FeCoB2 (Pmn21) by r2SCAN → volume scaling exponent of the magnetic moment 2.83, bulk modulus of elasticity 260 GPa
Ca3WN3 (Cmcm) by r2SCAN → 44 component of the elastic stiffness tensor in Voigt notation 51.2 GPa, 55 component of the elastic stiffness tensor in Voigt notation 53.8 GPa, 66 component of the elastic stiffness tensor in Voigt notation 61.5 GPa
Hf2Nb3Ru (P63/mmc) by r2SCAN → D(E$_{F}$) with spin-orbit interaction 0.54 per eV per atom, cohesion energy calculated with SO coupling 6.43 eV atom⁻¹
NaAlSeS (I2$_{1}$2$_{1}$2$_{1}$, orthorhombic) by r2SCAN shifted to the HSE06 gap → n(0) 2.05, high-frequency relative permittivity 4.22, real refractive index (589 nm) 2.13, optical birefringence (λ → ∞) 0.036, birefringence at a wavelength of 589 nm 0.034, Abbe number V$_{d}$ 20